According to r2SCAN+U, copper(I) perrhenate in Fd-3m has a formation energy of -1.50 eV per atom.